Simulation summary

PET-OMAD-S (machine-learned potential) gives InAl₂P₃ [Imm2, orthorhombic] a mean atomic volume of 21.9 Å3/atom.

LDA gives InGa₃N₃As [Cm, monoclinic] a mean atomic volume of 14.5 Å3/atom.

r²SCAN predicts that Sc₂WC₂ [C2/c, monoclinic] has a mean atomic volume of 14.0 Å3/atom.

r²SCAN gives Ti₃Co₂Cu₃ [P-62m, hexagonal] a mean atomic volume of 13.2 Å3/atom.